Computed values

Pb5SnTe6 (C2/m) | LC-ωPBE | calculated band-gap energy 4.55 eV